{"compound": "tetragonal HgBeSe₂", "space_group": "P4̄m2, #115", "method": "r2SCAN", "electron effective mass m* [m₀]": 0.12}